First-principles data

We ran DD-PBE0 on HSE06 geometries on Hf on Al's site next to Hf on Al's site in wurtzite AlN [P63mc] (charge 0, spin 1, about Cs symmetry, nucleus: Al with 4 N at 1.88 to 1.91 Å, 3.04 Å from the atom with the most spin) (remark: the ground state is unsure; the isotropic part lacks core polarization) and found that its a_iso(²⁷Al) is 2.74 MHz and its ²⁷Al dipolar hyperfine coupling b (A_∥ = a_iso + 2b) is 2.25 MHz.